DFT results

## one additional O atom incorporated in an amorphous Cu₅₀Ta₅₀ matrix, averaged over amorphous models, bottleneck saddle of the minimum-barrier percolation path
DFT (r2SCAN) results
remark: a learned potential made the glass
distance from O to the nearest host atom: 1.97 Å
coordination number of O: 4.3